Zr6FeSi2 in P31m, Pb substituting for Si, 1 in 6 by PET-OMat-S (machine-learned potential) -> substitution energy 1.5 eV
In2Ga2PAs3 in Pm, No. 6, neutral V_In defect (site 3 of 4), 32-atom supercell, referenced to the pure elements by PBEsol (remark: doubtful) -> E_form 3.1 eV